Simulation summary

GeMnS2 [Pmmm, orthorhombic] by rSCAN → largest local magnetic moment (spin contribution) 4.203 Bohr magnetons
CuCr4AlTe8 [F-43m] by PBE → largest local magnetic moment (spin contribution) 2.971 Bohr magnetons